## β-ZrF4(100) with one added ZrF4 unit, reaction Zr* + 4 F* + 3 NH3(g) → ZrF(NH2)3(g) + 3 HF(g) at the added Zr atom (originally bonded to 6 F), 1.54 nm² cell
rev-vdW-DF2//r²SCAN+rVV10 results
remark: r2SCAN+rVV10 missed its lab check on which materials etch
overall reaction energy per atom removed: 5.08 eV

## bulk crystalline LaCl3 (P63/m), etch reaction LaCl3(s) + 3 CH3COOH(g) → La(CH3COO)3(g) + 3 HCl(g)
rev-vdW-DF2//r²SCAN+rVV10 results
remark: only r2SCAN+rVV10 has a lab check's verdict
overall reaction energy per atom removed: 2.71 eV

## bulk LaF3 (P-3c1), etch reaction LaF3(s) + 2 NH3(g) → LaF(NH2)2(g) + 2 HF(g)
RPBE//r²SCAN+rVV10 results
remark: only r2SCAN+rVV10 has a lab check's verdict
overall reaction energy per atom removed: 5.49 eV

## ScF3(100) (5-fold-coordinated site), reaction Sc* + 3 F* + 2 NH3(g) → Sc vacancy + ScF(NH2)2(g) + 2 HF(g) at a top Sc atom (originally bonded to 5 F), simulation cell with a 1.62 nm² cross-section parallel to the surface
rev-vdW-DF2//r²SCAN+rVV10 results
remark: r2SCAN+rVV10 missed its lab check on which materials etch; includes a rearrangement of the surface; the vacancy's form may be peculiar to r2SCAN+rVV10
overall reaction energy per atom removed: 7.65 eV

## bulk crystalline SnF4 (I4/mmm), etch reaction SnF4(s) + HBr(g) → SnF3Br(g) + HF(g)
r²SCAN+rVV10 results
overall reaction energy per atom removed: 1.52 eV

## (01-12) surface of α-AlF3 at its hexacoordinate site, reaction Al* + 3 F* + PMe3(g) → Al vacancy + AlF3(PMe3)(g) at a top Al atom (originally bonded to 6 F), simulation cell with a 1.92 nm² cross-section parallel to the surface
ωB97M-V//r²SCAN+rVV10 results
remark: not checked against measurements
overall reaction energy per atom removed: 3.99 eV

## (110) facet of CuCl, reaction Cu* + Cl* + HCOOH(g) → Cu vacancy + Cu(HCOO)(g) + HCl(g) at a top Cu atom (originally bonded to 3 Cl), simulation cell with a 1.60 nm² cross-section parallel to the surface
r²SCAN+rVV10 results
remark: this method missed its lab check on which materials etch; the whole slab distorted, so it may not be the real surface
overall reaction energy per atom removed: 3.73 eV

## surface-fluorinated monoclinic HfO2(-111) (F coverage: 18.3 atoms/nm²), reaction Hf* + 4 F* + 2 Hdmae(g) → Hf vacancy + HfF2(dmae)2(g) + 2 HF(g) (dmae = 2-dimethylaminoethoxide) at a top Hf atom (originally bonded to 6 F; already out on the surface, 6.3 Å from its lattice site), rebuilt surface geometry, in-plane cell area 1.31 nm²
r²SCAN+rVV10 results
remark: this method missed its lab check on which materials etch; the last uptake includes an O atom's return to its site; the surface has many rebuilt forms, and lower ones may exist; the surface is metastable, as it has a lower form
overall reaction energy per atom removed: 2.19 eV

## (110) facet of NiF2, reaction Ni* + 2 F* + HCOOH(g) → Ni vacancy + NiF(HCOO)(g) + HF(g) at a top Ni atom (originally bonded to 5 F), simulation cell with a 1.20 nm² cross-section parallel to the surface
r²SCAN+rVV10 results
remark: this method missed its lab check on which materials etch
overall reaction energy per atom removed: 5.34 eV

## HfF4(100) + 1 HfF4 unit, reaction Hf* + 4 F* + 2 HNMe2(g) → HfF2(NMe2)2(g) + 2 HF(g) at the added Hf atom (originally bonded to 6 F), simulation cell with a 1.52 nm² cross-section parallel to the surface
HSE06-D3(BJ)//r²SCAN+rVV10 results
remark: r2SCAN+rVV10 missed its lab check on which materials etch
overall reaction energy per atom removed: 3.83 eV

## six-coordinated surface site of GaF3(01-12), reaction Ga* + 3 F* + 2 HNMe2(g) → Ga vacancy + GaF(NMe2)2(g) + 2 HF(g) at a top Ga atom (originally bonded to 6 F), simulation cell with a 2.01 nm² cross-section parallel to the surface
RPBE//r²SCAN+rVV10 results
remark: r2SCAN+rVV10 missed its lab check on which materials etch
overall reaction energy per atom removed: 3.04 eV

## bulk MgF2 (P42/mnm), etch reaction MgF2(s) + H(Me2amd)(g) → MgF(Me2amd)(g) + HF(g) (Me2amd = N,N'-dimethylacetamidinate)
rev-vdW-DF2//r²SCAN+rVV10 results
remark: only r2SCAN+rVV10 has a lab check's verdict
overall reaction energy per atom removed: 3.80 eV